With r2SCAN, we obtain for LaNiPb [I4_1md, #109] an energy above competing phases of 104 meV/atom and a states at Fermi level of 0.76 per eV per atom.
With r2SCAN, we obtain for ZnBe4Se5 [R3m, #160] an energy above competing phases of 33 meV/atom.
With r2SCAN, we obtain for LiHgBi [F-43m, #216] an energy above competing phases of 13 meV/atom and a states at Fermi level of 0.12 per eV per atom.
With HSE06+D3, we obtain for mercury indium selenide [C2/m, #12] an energy above competing phases of 27 meV/atom.
With r2SCAN+D4, we obtain for WTe2O7 [Pmn21] an energy above competing phases of 65 meV/atom.
Calculations on Ag2AlIO6 [R3] with r2SCAN yield an energy above competing phases of 20 meV/atom.
Calculations on zircon-type LuPO4 [I41/amd] with r2SCAN+D4 yield an energy above competing phases of -189 meV/atom.
With r2SCAN, we obtain for RbHgScTe3 [Cmcm, #63] an energy above competing phases of 19 meV/atom.
With r2SCAN, we obtain for LiNi2Al4 [P4/mmm, #123] an energy above competing phases of 33 meV/atom and a states at Fermi level of 0.34 per eV per atom.
With r2SCAN, we obtain for CaPtGe [I4_1md, #109] an energy above competing phases of 13 meV/atom and a states at Fermi level of 0.42 per eV per atom.
With r2SCAN+rVV10, we obtain for Ac4Bi3Po [Pm-3m, #221] an energy above competing phases of 8 meV/atom and a states at Fermi level of 0.27 per eV per atom.
Calculations on HoThSbO2 [P4/mmm, #123] with r2SCAN yield an energy above competing phases of 25 meV/atom.
With r2SCAN, we obtain for Sr8Al12O21Te2 [Pm, #6] an energy above competing phases of 50 meV/atom.
With r2SCAN, we obtain for sodium nitrate [Ama2, #40] an energy above competing phases of 33 meV/atom.
Calculations on YIn2 [P6/mmm, #191] with r2SCAN yield an energy above competing phases of 47 meV/atom and a states at Fermi level of 0.45 per eV per atom.
Calculations on PbGeS3 [P2_1, #4] with r2SCAN+rVV10 yield an energy above competing phases of 49 meV/atom.